At the DFT-r2SCAN level, TiMo$_2$In$_2$C$_2$ (P6$_3$/mmc) shows a volume of 14.5 Å³/atom.

According to r2SCAN+rVV10, Ce$_2$Y$_2$O$_7$ (Fd$\bar{3}$m) has a volume of 14.0 Å³/atom.